1. orthorhombic AgClF (Cmmm, orthorhombic): r²SCANh E_form -0.9 eV/atom
2. Ba2MgSb2 (Ibam): r²SCAN+rVV10 E_form -1.2 eV/atom
3. rhombohedral Rb₂Ca(CO₃)₂ (R3̄m, rhombohedral): DFT-r2SCAN ρ 3.41 g/cm^3, cohesive energy E_c 5.42 eV/atom
4. monoclinic PH₅Cl₄ (Cm, monoclinic): r²SCAN+D4 ρ 1.66 g/cm^3, E_hull (compound itself excluded from the hull) 9 meV per atom